Simulation summary

formula; system; method; remark; result
unsupported (010) nanosheet comprising 6 cationic layers of orthorhombic Pca21-ZrO2; polar axis [001], replacements of 3 O by 2 N, 1 per side per 27 Å² cell; one-shot HSE06 on r2SCAN+rVV10 orbitals and geometries; "not checked against measurements; the k-mesh can miss a band edge"; "ionisation energy (mean of both faces) 5.83 eV; electron affinity E_vac − EC (avg. of both sides) 2.33 eV; theoretical band gap (counting any surface states) 3.50 eV"
vacuum-separated HfO2 (101) slab containing 6 cation planes and constructed from the tetragonal structure (space group P42/nmc); indexed on a 3.6 × 3.6 × 5.2 Å cell, bare, doped with 2 N for O and 1 O vacancy per 45 Å² cell, dopants in the outermost cation layer; r2SCAN+rVV10; "not checked against measurements; the doped film is only metastable; the k-mesh can miss a band edge"; "vacuum level on the side nearer the dopants minus the valence band edge energy 6.37 eV; E_vac − E_VBM at the far surface 6.06 eV; electron affinity (EA) at the face closest to the dopants 2.66 eV; surface electron affinity on the side of the slab furthest from the dopant atoms 2.36 eV; theoretical band gap (counting any surface states) 3.71 eV"
a free-standing (010) film of 4 cation layers cut from antipolar orthorhombic (Pbca) Hf0.5Zr0.5O2; indexed on a 10.0 × 5.2 × 5.1 Å cell, Hf and Zr in alternate planes, bare; HSE06 on r2SCAN+rVV10 geometries; "not checked against measurements; the k-mesh can miss a band edge"; "ionisation energy (mean of both faces) 8.92 eV; electron affinity E_vac − EC (avg. of both sides) 4.13 eV; theoretical band gap (counting any surface states) 4.79 eV"